First-principles data

Calculations on a Si dopant on an Y site neighboring a N dopant on an O site in C-type Y2O3 (charge -1, spin 1/2, on the Y site with 6 O at a mean 2.28 Å, about C1 symmetry, nucleus: Y with 6 O at 2.22 to 2.78 Å, 3.89 Å from the atom with the most spin) with PBEsol on HSE06 geometries (remark: hardly checked against measurements for such a metal; this charge is never the stable one; the orbital term is left out, and may be large; the isotropic part lacks core polarization) yield a ⁸⁹Y Fermi contact coupling a_iso of -66.3 MHz and an Y-89 axial HFCC b (A∥ = a_iso + 2b) of -4.64 MHz.